First-principles data

[PBEsol on r2SCAN+rVV10 geometries] a shorted capacitor of wurtzite Al0.67Sc0.33N (0001) between Mo(110) electrodes, 8 cation planes thick, ordered alloy with zigzag chains of the rarer cation, bcc Mo strained to fit the film, single domain, with In in place of all the outermost cations at its top interface (remark: not checked against measurements; an interface reacted): change in mean electron barrier of both interfaces on polarization reversal (Pup − P_down) = -0.38 eV, energy asymmetry between the polar states, E(Pup) − E(P_down) = -0.46 J/m^2
[TASK on r2SCAN+rVV10 geometries] polar Pca2_1 Hf0.5Zr0.5O2(001) slab between the Ti faces of two TiN(111) electrodes shorted together, 8 cation planes thick, ordered alloy, rock-salt TiN strained to fit the film, abrupt single-domain model, polarization counted from cubic fluorite, with 1/2 O removed and 1/2 F added for each outermost cation at its top interface (remark: not checked against measurements): change in mean electron barrier of both interfaces on polarization reversal (Pup − P_down) = 0.22 eV